Simulation summary

optB88-vdW run on Ga7As5Sb2 in Cm finished: computed gap between the highest occupied and lowest unoccupied levels = 0.000 eV
PBEsol+DMFT run on Fe7Mn in I4/mmm, substitutional Cr on the Mn site, sublattice concentration 1/4 finished: largest local d moment surviving at long times in the paramagnet = 2.430 μ_B, highest instantaneous on-site magnetic moment of the d electrons = 2.967 μ_B
HSE06 run on InCuSrS3 in Cmcm, substitutional I on the S site (5-fold site), sublattice concentration 1/18 (remark: doubtful: it includes the strain energy of another functional's geometry) finished: substitutional energy = 1.20 eV
r2SCAN run on Mo5S7SeTe2, substitutional I on the Te site (site 2 of 2) in a sheet, dopant: I, 16.7% (remark: doubtful) finished: ionization potential = 4.62 eV
rev-vdW-DF2 run on CdSnO2 in P1, neutral O vacancy (next to 3 Cd and 1 Sn), 24-atom cell finished: computed width of the largest electronic gap close to EF = 0.669 eV, computed gap between the highest occupied and lowest unoccupied levels = 0.669 eV
r2SCAN run on PtPdGe in P63mc, neutral vacancy on the Pd sublattice, 36-site supercell, all Δμ = 0 relative to the elemental phases finished: ΔEf = 0.97 eV
r2SCAN+SOC run on Mg2Ge in P-62m, (10-10) surface, 6.2 Å thick film finished: computed bandgap energy = 0.00 eV; vs experimental value: bulk Mg2Ge (Fm-3m): band gap = 0.57 eV (0 K, indirect)
BEEF-vdW run on Ti2CuAl3 in P63/mmc finished: near-Fermi-level density of states (DOS, window half-width ≈ 0.4 eV) = 0.749 states/eV per atom, spin polarization around the Fermi energy = -14.12 %, maximum atom-resolved spin moment = 0.436 μ_B